hydroxylated monoclinic HfO2(-111), with 2.3 terminal OH and 2.3 bridging OH per nm², surface Hf atom (bonded to 6 O, and to Xe of the adsorbate; 1.9 Å below the adsorbate-free surface's top heavy atom) beside reacted XeF2 (split into Xe (on Hf) and 2 × F (on Hf)), coverage 0.76 per nm²; r2SCAN+rVV10 (remark: other products may be lower); minimum Hf–O bond length: 1.99 Å; longest Hf–O bond: 2.24 Å; Hf–Xe bond length to the adsorbate: 3.50 Å